First-principles data

We ran DFT-PBEsol on GaYAg₂Se₄ (I-4) and found that its Hill-averaged shear modulus GH is 8.12 GPa, its VRH Young's modulus is 23.22 GPa, its stiffness matrix element C11 is 59.45 GPa, its stiffness matrix element C12 is 49.83 GPa and its stiffness matrix element C13 is 52.04 GPa.
When AuMoTa₂ (Fm-3m) is calculated with EAM (force field), the Hill-averaged shear modulus GH is 49.99 GPa, the VRH Young's modulus is 138.1 GPa, the stiffness matrix element C11 is 231.7 GPa, the stiffness matrix element C12 is 175.2 GPa, the stiffness matrix element C44 is 73.22 GPa and the Poisson's ratio (Hill) is 0.381.
We ran MACE-MPA-0 (machine-learned potential) on Pd2P4SO11 (P2) and found that its Hill-averaged shear modulus GH is 22.77 GPa, its VRH Young's modulus is 55.17 GPa, its highest Γ-point phonon frequency of the simulation cell is 1100 1/cm, its Poisson's ratio (Hill) is 0.212, its polycrystalline longitudinal elastic wave velocity vl is 4.407 km s⁻¹ and its polycrystalline shear wave velocity is 2.665 km s⁻¹.
When CsB₃S₅ (P1) is calculated with MACE-MPA-0 (machine-learned potential), the Hill-averaged shear modulus GH is 11.14 GPa, the VRH Young's modulus is 28.78 GPa, the Poisson's ratio (Hill) is 0.292, the polycrystalline longitudinal elastic wave velocity vl is 3.928 km s⁻¹, the polycrystalline shear wave velocity is 2.128 km s⁻¹ and the ΘD (elastic) is 243.7 K.
We ran PET-MAD-S 1.6 (machine-learned potential) on Pd₂LaBaSb₂ (P-3m1) and found that its Hill-averaged shear modulus GH is 28.84 GPa, its VRH Young's modulus is 75.23 GPa, its stiffness matrix element C11 is 124.6 GPa, its stiffness matrix element C12 is 67.26 GPa, its stiffness matrix element C13 is 35.99 GPa and its stiffness matrix element C33 is 78.07 GPa.
When GaB3N3As (P3m1) is calculated with PET-OMAD-S (machine-learned potential), the Hill-averaged shear modulus GH is 100.9 GPa, the VRH Young's modulus is 261.9 GPa, the stiffness matrix element C11 is 307.2 GPa, the stiffness matrix element C12 is 177.6 GPa, the stiffness matrix element C13 is 112.3 GPa and the stiffness matrix element C33 is 556.1 GPa.
When Ni₃CaSr₂Si₆ (C2/m) is calculated with MACE-MPA-0 (machine-learned potential), the Hill-averaged shear modulus GH is 52.52 GPa, the VRH Young's modulus is 130.4 GPa, the highest Γ-point phonon frequency of the simulation cell is 351.7 1/cm, the energy of mixing ΔE_mix (reference states: SrNiSi₂ and CaNiSi₂, both in space group R-3m) is 6.146 meV per atom, the Poisson's ratio (Hill) is 0.242 and the polycrystalline longitudinal elastic wave velocity vl is 6.077 km s⁻¹.
When MgCaS₂ (Cmcm) is calculated with PET-OMat-S (machine-learned potential) (remark: doubtful: the cell is unstable against strain in DFT), the Hill-averaged shear modulus GH is 19.92 GPa, the VRH Young's modulus is 53.09 GPa, the Poisson's ratio (Hill) is 0.333, the polycrystalline longitudinal elastic wave velocity vl is 5.806 km s⁻¹, the polycrystalline shear wave velocity is 2.905 km s⁻¹ and the ΘD (elastic) is 343.1 K.